Simulation summary

Within r2SCAN+D3(BJ)-ATM, a neutral vacant chlorine site (site 2 of 2) in Rb4HCl2Br (P2/m) (32 atoms/cell) is found to have a net μ_spin per cell of 1 Bohr magnetons and a maximum local spin moment of 0.017 Bohr magnetons. Y4Mn3Re3Ni2Si8 (I-42m) was studied in SevenNet-l3i5 (machine-learned potential), where its bulk modulus B equals 137 GPa. BaMg2AuZn (I4mm) was studied in HISS, where its density of states within about 0.4 eV of the Fermi energy equals 0.552 states/eV per atom. Within r2SCAN+D3(BJ), ZrSnSe4 (P21/m) is found to have a computed lowest direct bandgap of 1.140 eV. Heusler TiFe2Ga(110) (8.1-Å-thick slab) was studied in PBEsol (remark: doubtful), where its vacuum work function equals 4.60 eV. Within HSE12s, BaIrRhB2(100) (I-4m2) (7.8-Å-thick slab) is found to have a density of states within about 0.2 eV of the Fermi energy of 0.260 states/eV per atom. A neutral vacant platinum site (next to 6 Al, 4 Nb and 2 Pt) in NbMoPt2Al4 (Pmm2) (32 atoms/cell) was studied in v2-sregTM, where its density of states within about 0.4 eV of the Fermi energy equals 0.557 states/eV per atom. Within SG4, Sr2MgRh4Ge3 (C222) is found to have a density of states within about 0.4 eV of the Fermi energy of 0.437 states/eV per atom. Within PET-OMAD-S (machine-learned potential), Ag2Al(001) (C2/c) (4.6-Å-thick slab) is found to have a surface energy γ of 0.91 J/m2. Within PBEsol, a tin-for-indium substitution in InGa5BAs7 (R3m) (on 1 of 4 sublattice sites) is found to have a unit-cell edge length a of 3.967 Å, a c of 68.38 Å, an average nearest-neighbor distance at the 4-coordinate dopant site of 2.592 Å and a volume change per atom of 0.395 %. A neutral N vacancy (site 2 of 2) in Ti8CN3 (P-4m2) (24-atom cell, from the pure elements) was studied in mBEEF (remark: doubtful: it includes the strain energy of another functional's geometry), where its defect formation energy equals 4.75 eV. Tl2TiO3(100) (Pnma) (12.6-Å-thick slab) was studied in N12-SX (remark: doubtful: the cells may differ in a second way, such as a distortion that only some of them made, so their differences needn't come from the stated change), where its computed band gap equals 3.39 eV.